Calculated properties

Compound & Space group & Case & Method & Remark & Result \\
\hline
amorphous InGaZnO4 (a-InGaZnO4) & - & O atom (bonded to 2 Ga and 1 Zn; 3.71 Å from the defect) at interstitial H (charge -1; as H on metal; nearest metals Zn at 1.6 Å, In at 1.9 Å, Zn at 2.5 Å, Ga at 3.5 Å and Ga at 3.5 Å) & LAK on r²SCAN geometries & such values missed their lab check; a learned potential made the glass; usually not the lowest form at this charge & ¹⁷O quadrupolar coupling constant C_Q -4.15 MHz \\
2H-MoS2 & - & O_S–F_S, 2H polytype, at the measured lattice, charge 0, Cs symmetry, local vibrational mode: the 3rd highest of 4 & RPBE & - & harmonic wavenumber ν̃ 488 cm⁻¹ \\
CF4 adsorbed on bare AlN(10-10) & - & coverage 1.08 per nm², intact & RPBE-D3//r²SCAN+rVV10 & not checked against measurements & energy of adsorption, negative when adsorption is favorable -0.15 eV \\
rutile GeO2 & P42/mnm, tetragonal & V_O–Cl_O, most stable configuration on the diffusion path & DFT (PBEsol) & not checked against measurements & defect relaxation volume in charge state +1 at E_F = E_VBM 6.3 Å³; relaxation volume ΔV_rel of the +1 charge state, Fermi energy at the conduction band edge 14.5 Å³ \\
HfI4/c-TaN(100), clean surface, distorted & - & molecular adsorption, coverage 0.65 nm⁻² & vdW-DF2 & distant slab atoms move, so it may depend on the cell's size; the thin slab distorts; the surface is metastable, as it has a lower form & length of the shortest adsorbate-to-surface Hf-N bond 2.01 Å \\
polar orthorhombic (Pca21) HfO2 with Mg on 6.25% of the cation sites and compensating vacancies on 3.12% of the O sites & - & (111) film at 0% biaxial strain, one quasi-random Hf30Mg2O62 cell, uniform polarization reversal with oxygen crossing the cation planes, through Pbcm & r²SCAN+rVV10 & - & cell volume per cation at the saddle point 32.72 Å³; calculated E_g (at the transition state) 3.9 eV \\
one Zn adatom on the H-saturated 4H-SiC(0001) surface, a single H on each topmost Si atom & - & unreacted on the surface & r²SCAN+rVV10 & this method missed its lab check & binding energy relative to the free atom (positive = bound) 0.09 eV \\
a-InGaZnO (In:Ga:Zn = 3:1:1) & - & O atom (bonded to 2 In and 1 Zn; to 3 In and 1 Zn without the defect; 3.45 Å from the defect) at interstitial H (charge -1; as a hydroxyl; nearest metals In at 2.6 Å, Zn at 2.8 Å, In at 2.8 Å, In at 2.9 Å and In at 3.0 Å) & r2SCAN meta-GGA & such values missed their lab check; a learned potential made the glass; it may ionize in a larger cell; metals trap two of the electrons, and in HSE06 such forms are almost never as stable as charge +1; includes a lasting rearrangement of the glass & ¹⁷O quadrupolar coupling constant C_Q 2.08 MHz; η_Q 0.18 \\
hydroxylated monoclinic HfO2(-111), with 2.3 terminal OH and 2.3 bridging OH per nm² & - & band of the symmetric Al-C stretch of CH2 bonded to Al and C (mixed with the Hf-O stretch of OH bonded to Al and Hf; one mode per cell) at the reacting site after the step O-H* + AlEt3 → O-AlEt2* + C2H6, 1.3 nm² cell & DFT (PBEsol) & such values missed their lab check in r2SCAN+rVV10; the product may have lower forms & band position (harmonic approximation) 523 cm⁻¹ \\
amorphous In-Zn-O with In:Zn = 2:1 & - & Zn atom (bonded to 4 O at 1.91 to 2.06 Å) (the lower in coupling of 2 such), defect-free quenched configuration #5 & r²SCAN with semicore states & such values missed their lab check; a learned potential made the glass & ⁶⁷Zn quadrupolar coupling constant C_Q -24.2 MHz \\
amorphous In-Ga-O with In:Ga = 1:1 & - & In atom (bonded to 5 O at 2.08 to 2.18 Å), defect-free quenched configuration #5 & LAK on r²SCAN geometries & such values missed their lab check, which had only other elements; a learned potential made the glass & quadrupole coupling constant C_Q of ¹¹⁵In -181 MHz \\
substitutional fluorine impurity (F_O) in an amorphous oxide of In and Zn in the atomic ratio 1:1 & - & O site originally coordinated by three Zn at 1.97, 1.98 and 2.02 Å and one In at 2.21 Å & HISS & a learned potential made the glass; not checked against measurements; one site in one model & Fermi level, counted upwards from the conduction band minimum, at which the ion takes two electrons and parts into a neutral O vacancy and a distant ion (charge +1) 1.00 eV \\
a-InGaZnO (In:Ga:Zn = 5:1:3) & - & In atom (bonded to 6 O; 3.98 Å from the defect) at interstitial H (charge -1; as H on metal; nearest metals Zn at 1.7 Å, In at 1.9 Å, In at 2.7 Å, In at 3.3 Å and Ga at 3.3 Å) & HSE06 on r²SCAN geometries & such values missed their lab check, which had only other elements; a learned potential made the glass; usually not the lowest form at this charge & quadrupole coupling constant C_Q of ¹¹⁵In 98 MHz \\
Co(0001) (clean surface) & - & O atom (in C11H10Co2O5; bonded to C; O-C 1.18 Å) of the adsorbed product of the step CCTBA → CO* + C11H10Co2O5* (CCTBA dissociates at its Co-C bond), adsorbed at a surface density of 1.19 × 10¹⁴ per cm² & PBEsol ΔSCF on r²SCAN+rVV10 geometries & its lab check passed, but had no case like this; the product may have lower forms & O 1s core-level binding energy (CLBE, Fermi-level reference, aligned to one measured peak) 531.28 eV \\
MoSi2 & I4/mmm & Pd migration by the vacancy mechanism, on Si's site, paired with a vacancy of Si & PBEsol on r²SCAN geometries & the same calculation in r2SCAN missed its lab check; may not be converged with the cell's size; an upper bound & extrinsic diffusion activation energy (fixed vacancy concentration) 0.83 eV \\
NiAl3 & Pnma & cementite-type structure, axes c < a < b, in tension along [010], other stresses relaxed & r2SCAN meta-GGA & not checked against measurements; approximate; only a few wavevectors were tested & true stress at the onset of the first instability (elastic) 12.9 GPa; tensile engineering strain at first instability 11.3 % \\
bare Si(100), with buckled dimers (p(2×2)) & - & surface Si atom (bonded to 3 Si, and to I of the adsorbate; 0.4 Å below the adsorbate-free surface's top heavy atom; one of 3 alike) beside intact adsorbed TiI4, coverage 0.85 per nm² & r²SCAN ΔSCF on r²SCAN+rVV10 geometries & its lab check passed, but had no case like this; at best metastable, as a reacted form is lower & ΔBE_initial(Si 2p3/2) vs. substrate peak 0.75 eV \\
atomic Cl adsorbed on Al-terminated θ-CuAl2(001) precovered with 6.2 C2H5 per nm² & - & slab cell with a surface area of 1.46 nm² & rev-vdW-DF2 & the surface itself rearranges; the layer has a lower arrangement that the search missed & d(Cl_ads–Al_surf), shortest 2.23 Å \\
gaseous SiMe3(Me-amd) & - & name: (N,N'-dimethylacetamidinato)trimethylsilane & G0W0@ωB97X-D3(BJ)//ωB97X-D3(BJ) & - & negative of the energy of occupied level 7 relative to vacuum, counted from the highest, degenerate levels grouped 13.5 eV; negative of the energy of occupied level 8 relative to vacuum, counted from the highest, degenerate levels grouped 13.6 eV; negative of the energy of occupied level 9 relative to vacuum, counted from the highest, degenerate levels grouped 13.9 eV; negative of the energy of occupied level 10 relative to vacuum, counted from the highest, degenerate levels grouped 14.2 eV; negative of the energy of occupied level 11 relative to vacuum, counted from the highest, degenerate levels grouped 14.8 eV; negative of the energy of occupied level 12 relative to vacuum, counted from the highest, degenerate levels grouped 15.7 eV \\
amorphous In-Ga-O with In:Ga = 3:1 & - & In atom (bonded to 5 O; 3.00 Å from the defect) at interstitial H (charge -1; as a hydroxyl; nearest metals Ga at 2.3 Å, Ga at 2.4 Å, In at 2.8 Å, In at 3.0 Å and In at 3.1 Å) & r2SCAN meta-GGA & not checked against measurements; a learned potential made the glass; it may ionize in a larger cell; metals trap two of the electrons, and in HSE06 such forms are almost never as stable as charge +1; without the cell's charged background, about 0.2 eV higher per unit of positive charge; with the core hole its sign may differ & initial-state contribution to the In 1s binding energy shift from the average over In atoms in the defect-free film 0.00 eV; In 1s BE shift (initial state only, same atom, defective minus pristine) 0.03 eV \\
Cu(111) (clean surface) & - & F atom (bonded to C; one of 3 alike) of intact adsorbed CF3I, adsorbed at a surface density of 1.14 × 10¹⁴ per cm² & r²SCAN ΔSCF on r²SCAN+rVV10 geometries & its lab check passed, but had no case like this; a charge-transfer final state, so the main line may lie higher & F 1s core-level binding energy (CLBE, Fermi-level reference, aligned to one measured peak) 687.52 eV \\
reactant complex of the gas-phase protolysis Sc(Me-amd)Cp2 + HCl → ScCp2Cl + HMe-amd & - & singlet; HMe-amd: N,N'-dimethylacetamidine, Me-amd: N,N'-dimethylacetamidinate & ωB97M-V//ωB97X-D3(BJ) & not checked against measurements & relative enthalpy at 298 K (vs. separated reactants) -33.7 kJ/mol \\
diamond-cubic Ge & Fd-3m & C on Ge's site next to N on Ge's site, at the measured lattice, charge -2, spin 1/2, about C1 symmetry, nucleus: N with 1 C at 1.24 Å and 1 Ge at 1.86 Å, part of the defect, 4.2 Å from the atom with the most spin & r²SCAN on HSE06 geometries & probably depends on the cell's size & atomic spin population (Voronoi partitioning) 0.001 electrons \\
RhSi & Pnma & Fe migration by the vacancy mechanism, on Rh's site, paired with a vacancy of Rh, axes b < a < c, rich limits set by the pure elements or spontaneous vacancies, ignoring other compounds & PBEsol on r²SCAN geometries & the same calculation in r2SCAN missed its lab check; an upper bound; diffusion in real samples may be far faster & Rh-rich activation energy for diffusion via equilibrium vacancies 5.55 eV; Si-rich activation energy for diffusion via equilibrium vacancies 3.78 eV \\
a-InGaZnO (In:Ga:Zn = 1:1:2) & - & Zn atom (bonded to 3 O and 1 H; to 4 O without the defect; 1.81 Å from the defect) at interstitial H (charge -1; as H on metal; nearest metals Zn at 1.7 Å, Zn at 1.8 Å, Zn at 2.8 Å, Zn at 3.0 Å and In at 3.0 Å) & r2SCAN meta-GGA & not checked against measurements; a learned potential made the glass; usually not the lowest form at this charge; without the cell's charged background, about 0.2 eV higher per unit of positive charge; with the core hole its sign may differ & initial-state contribution to the Zn 1s binding energy shift from the average over Zn atoms in the defect-free film -0.25 eV; Zn 1s BE shift (initial state only, same atom, defective minus pristine) -0.09 eV \\
InAs & F-43m & in tension along [210], other stresses relaxed & r2SCAN meta-GGA & - & [001] lateral strain at a longitudinal tensile strain of 1% -0.4 %; [001] lateral strain at a longitudinal tensile strain of 2.5% -1.2 %; [001] lateral strain at a longitudinal tensile strain of 5% -2.3 %; [001] lateral strain at a longitudinal tensile strain of 7.5% -3.6 %; [001] lateral strain at a longitudinal tensile strain of 10% -4.9 %; [001] lateral strain at a longitudinal tensile strain of 12.5% -6.3 % \\
hydroxylated α-cristobalite SiO2(101) (single silanols, 4.9 OH/nm²) & - & band of the O-H stretch of weakly hydrogen-bonded OH bonded to Si (the higher in wavenumber of 2 such; 2 modes per cell) at the reacting site before the step O-SiMe3* + MoO2Cl2 → O-MoO2Cl* + SiMe3Cl (earlier: SiMe3(NMe2) binds at O-H and loses NMe2 as HNMe2), 1.6 nm² per periodic cell & r²SCAN+rVV10 & such values missed their lab check in r2SCAN+rVV10 & min. harmonic freq. in the band 3742 cm⁻¹; maximum harmonic wavenumber among the band's modes 3760 cm⁻¹ \\
monoclinic Ga2O3 & - & C_O–Be_Ga, charge +1, at a 4-fold site of Ga, 4-fold site of Ga and a 3-fold site of O, C1 symmetry, atom: the defect's C, with 1 O, 1 Be and 1 Ga as neighbours & r2SCAN meta-GGA & - & maximum eigenvalue of the atom's 3×3 on-site Hessian block (all other atoms frozen) 55.2 eV/Å²; second-largest eigenvalue of the single-atom Hessian (all other atoms frozen) 27.5 eV/Å²; smallest eigenvalue of the on-site force-constant matrix with all other atoms held fixed 9.62 eV/Å² \\
Co65Ta35 (amorphous) & - & melt-and-quench model, FM starting guess for the moments & LDA on PBEsol geometries & from only two cells; a learned potential made the glass & electronic density of states at the Fermi energy 1.1 states/(eV atom) \\
Ru(0001) (clean) & - & band of the symmetric Ru-Ti stretch of Ti bonded to two Cl and four Ru (mixed with the symmetric Ti-Cl stretch of Cl bonded to Ru and Ti; one mode per cell) at the reacting site before the step TiCl2* → TiCl* + Cl* (earlier: TiCl4 dissociates at its bond to Cl, then the fragment gives Cl to the face), 1.0 nm² per periodic cell & rev-vdW-DF2 & such values missed their lab check in r2SCAN+rVV10 & band position (harmonic approximation) 308 cm⁻¹ \\
thermal ALD cycle TiF4 → purge → SiH2I2 → purge for Ti5Si3 on the Si/Ti-terminated (0001) surface of Ti5Si3 & - & doses: 10 Pa for 2 s then 100 Pa for 10 s, with 5 s purges & a mean-field microkinetic model on RPBE//rev-vdW-DF2 (worse than guessing on published processes) & this model missed its lab check; some by-products' volatility is assumed; self-limited growth, off the film's composition; the amount may depend on the film's assumed reach & net GPC (Si, 400 °C) 0.47 atoms/nm²; net GPC (Ti, 400 °C) 0.23 atoms/nm² \\
layered hexagonal phase of GaN containing zinc at 6.25% and tungsten at 2.08% of the cation sites, constrained to stay flat & - & fully relaxed, single Ga44Zn3WN48 SQS & HSE06 on r²SCAN+rVV10 geometries & not checked against measurements & valence band offset relative to the wurtzite phase (anion-aligned) 0.22 eV; CBM relative to wurtzite CBM (aligned at the anions) 0.25 eV \\